Task: estimate the r²SCAN result for the Ag2ZnF5 (100) surface [Cc, #9] (top layer half a plane of F, then Ag, from the bulk band edges).
Answer: ionization potential (IP) 7.48 eV